PET-OMat-S (machine-learned potential) run on CsRbH2Br2Cl2 (#5) finished: aggregate shear-wave velocity V_S = 1.250 km/s, Debye temperature Θ_D from the average sound velocity = 129.8 K